Computed values

Crystal	Symmetry	Case	Functional	Remark	Hole mass (harmonic mean over directions) [m_e]
C6H4FNO2	P1	at 2 GPa	rVV10	doubtful	2.409
KAu$_2$P	I-42d	+1.5% biaxial strain in the (001) plane	MGGAC	-	0.384